DFT results

| crystal | case | method | distance from the N solute to the nearest Ni atom [Å] | distance from the N solute to the nearest Al atom [Å] | Bader charge of solute N [e] | Voronoi volume of the N solute [Å3] |
|---|---|---|---|---|---|---|
| N in an interstitial site of the Σ3 (111)[1-10] symmetrical tilt boundary in CsCl-structured NiAl | preferred segregation site, areal solute density 1/0.57 nm⁻² | r²SCAN | 1.90 | 1.99 | -2.19 | 8.2 |